First-principles data

GGA-PBEsol run on CdZnSi₂O₆ (space group No. 146) finished: volume per atom = 9.8 A^3/atom
DFT-LDA run on GaSb₂ (gallium antimonide) (space group No. 205) finished: volume per atom = 24.9 A^3/atom